trigonal tantalum hemicarbide (10-10)/cubic strontium telluride (100) stack by r2SCAN+rVV10 => shortest distance across the interface 2.74 Å, dipole potential step across the interface 1.03 eV
4H-SiC(000-1) contacted by iron by r2SCAN with HSE06 band edges (remark: this method failed its lab check) => Schottky barrier Φ_n 1.14 eV, Schottky barrier Φ_p 2.00 eV
germanium(110) contacted by Hf5Ge3 by r²SCAN => γ_int 0.67 J/m²
tetragonal germanium dioxide (100)/tetragonal Ba2ZrO4(001) stack by r2SCAN+rVV10 => W_sep 0.49 J/m², shortest distance across the interface 2.95 Å, dipole potential step across the interface 1.94 eV
rhombohedral rhodium trifluoride (10-14)/tetragonal Ba2HfS4(001) by r2SCAN+rVV10 with HSE06 band edges => valence-band offset (RhF3 minus Ba2HfS4) -0.48 eV, conduction-band offset (RhF3 minus Ba2HfS4) 1.10 eV
cubic scandium trialuminide (100)/cubic carbon(100) stack by r2SCAN+rVV10 => shortest distance across the interface 2.00 Å
orthorhombic disilicon dinitride oxide (100)/monolayer molybdenum disulfide stack by r2SCAN+rVV10 (remark: this method missed its lab check) => bulk static dielectric constant of the film material along the film normal 5.38, ion-clamped dielectric constant of the film's bulk crystal perpendicular to the film plane 3.03
LuSi on GaN(000-1) by r2SCAN with HSE06 band edges (remark: this method failed its lab check) => Schottky barrier Φ_n 0.66 eV, Schottky barrier Φ_p 2.49 eV